crystal, symmetry, system, theory, remark, result
a-In–Ga–Zn–O with cation ratio In:Ga:Zn = 1:1:4, -, "H atom (neighbours Ga at 1.61 Å (which has 3 O), Zn at 1.79 Å (4 O); nearest O at 2.71 and 2.76 Å) at an O vacancy holding two H (charge 0; as two H on metals; the missing O was bonded to 2 Ga and 1 Zn; nearest metals Zn at 1.9 Å, Ga at 1.9 Å, Ga at 2.1 Å, Ga at 3.0 Å and Ga at 3.1 Å)", LAK on r2SCAN geometries, "such values missed their lab check, which had only other elements; a learned potential made the glass; includes a lasting rearrangement of the glass", ²H quadrupolar coupling constant (C_Q) 0.092 MHz; η (EFG) 0.12
beta-silicon nitride, -, "Ge_N, 3-fold Si-coordinated N site, mean distance 1.73 Å, total magnetic moment 1 μB for q = +2 and 0 μB for q = +1", DFT (r2SCAN), "one charge is never the lowest (negative U); one charge would lose its carrier to a band; such barriers missed their lab check, and real ones can be far lower", "ΔEb for hole capture, q = +1 (classical, from potential energy curves along the configuration coordinate) 0.29 eV"
"hydroxylated α-Al2O3(0001), with 15.3 bridging OH per nm²", -, "B atom (in B2H5; bonded to 3 H and B, and to O of the surface) of the adsorbed product of the step O-H* + B2H6 → O-B2H5* + H2, coverage 0.73 per nm²", HSE06 ΔSCF on r2SCAN+rVV10 geometries, "its lab check passed, but had no case like this; the product may have lower forms", "B 1s core ionization energy (relative to the vacuum level of the surface with no adsorbate, calibrated using one experimental peak) 195.78 eV"
one additional O atom incorporated in an amorphous W₂N matrix, -, "average over simulation cells, without tunneling correction", RPBE + harmonic transition-state theory on rescaled r2SCAN geometries and vibrations, not checked against measurements; a cell of the glass isn't fully settled; one hop may have a higher saddle; for H in metallic glasses such barriers are mostly above the measured ones; a learned potential made the glass; may be off by several orders of magnitude, log10 of the diffusion coefficient in m²/s at 25 °C -47.0; log10 of the diffusion coefficient in m²/s at 100 °C -38.9; log10 of the diffusion coefficient in m²/s at 400 °C -24.5
*NH₃ + *O → *NH₂ + *OH on Ni(111), -, -, harmonic transition-state theory on r2SCAN+rVV10//rev-vdW-DF2, the same calculation in rev-vdW-DF2 missed its lab check on barriers, "log10 of the reverse rate constant in s⁻¹ at 300 °C, per site at unit coverages 6.9"
P-4m2 Si₃Ge with 7.5×10²⁰ In atoms/cm³ occupying 6.25% of the Ge positions, -, "ordered alloy, periodically repeated neutral dopants, lattice constants fixed at the undoped r2SCAN values, no SOC", HSE06 on r2SCAN geometries, not checked against measurements, energy shift upon doping of the lowest component of the split valence band maximum -0.854 eV; spectral weight in the lowest-energy level arising from valence band edge splitting 8 %; energy shift upon doping of the second-lowest component of the split valence band maximum 0.201 eV; spectral weight of the second-lowest VBM-derived level 90 %
tetragonal AlN₂Ti, I4₁/amd, "oxygen trapped by the titanium vacancy, O next to 1 N and 1 Al, one Al atom moved from its own site to a site of Ti, host N displaced off the lattice sites", DFT (r2SCAN), "rough, from a coarse k-mesh", relaxation volume 3.3 Å3
"loss of one I atom from adsorbed SiF₂I₂ to the surface, forming SiF₂I* and I*, on Si-terminated Mo₃Si(110)", -, -, rev-vdW-DF2, not checked against measurements, "reaction energy E_rxn, non-interacting separate adsorbates -0.66 eV"